{"compound": "ZrSeTe", "space_group": "P21/m", "system": "at 8 GPa", "method": "r2SCAN+D3(BJ)", "cell volume per atom [Å³/atom]": 24.0}